{"formula": "α-cristobalite SiO2(101) with a single-silanol density of 4.9 nm⁻²", "case": "band of the free O-H stretch of hydrogen-bonded OH2 bonded to Y (one mode per cell) at the reacting site before the step Y-O-H* + HfCl4 → Y-O-HfCl3* + HCl (earlier: YCp3 binds at O-H and loses Cp as CpH, then H2O replaces the grafted group's Cp with OH, releasing CpH (twice)), 1.6 nm² surface cell", "xc": "rev-vdW-DF2", "remark": "such values missed their lab check in r2SCAN+rVV10; one OH had gained or lost an atom beforehand, which the equation doesn't show", "ω_harm [1/cm]": 3681}
{"formula": "4H-carborundum", "case": "boron-magnesium pair (B_Si–Mg_Si), 4H polytype, charge 0, C1 symmetry, local vibrational mode: the highest of 3, mostly of atoms other than the defect's B, in a phonon gap", "xc": "HSE06 at r2SCAN's lattice", "remark": "its lab check passed, but had no case like this; the ground state's spin is unsure", "harmonic vibrational wavenumber [1/cm]": 720}
{"formula": "hydroxylated α-Al2O3(0001), with 15.3 bridging OH per nm²", "case": "band of the O-H stretch of OH bonded to two Al (3 modes per cell) at the reacting site after the step O-H* + (O)2MoF4* → (O)3MoF3* + HF (earlier: MoF6 binds at O-H and loses F as HF, then the grafted group loses F as HF to another O-H), 1.4 nm² cell", "xc": "PBEsol", "remark": "such values missed their lab check in r2SCAN+rVV10; the product may have lower forms", "intensity-weighted mean harmonic frequency [1/cm]": 3696}
{"formula": "Ru(0001) (clean)", "case": "band of the antisymmetric deformation of CH3 bonded to Si (mixed with the antisymmetric deformation of CH3 bonded to Ru and Si; 2 modes per cell) at the reacting site before the step SiMe3* → SiMe2* + Me* (earlier: SiMe3(NMe2) dissociates at its bond to NMe2), 1.0 nm² surface cell", "xc": "r2SCAN+rVV10", "remark": "such values missed their lab check in r2SCAN+rVV10", "intensity-weighted mean harmonic frequency [1/cm]": 1439, "vibrational wavenumber in the harmonic approximation with hydrogen exchanged for deuterium [1/cm]": 1041}